DFT results

compound  space group  system  theory  remark  result
Si3CN4  Pm, monoclinic  -  GGA-PBEsol  -  volume 10.6 Å³ per atom
LaTi2Ir3  P4/mmm  -  r²SCAN  -  formation enthalpy -0.87 eV/atom
Ba3SnO4  I4/mmm, tetragonal  -  GGA-PBEsol  without LO-TO splitting  highest phonon wavenumber at q = 0 (without LO–TO splitting) 487 cm-1
orthorhombic CaGeO3 perovskite  -  uniaxial ε_[001] = +1%, ε_⊥ = 0  HISS  -  theoretical E_g^dir 4.745 eV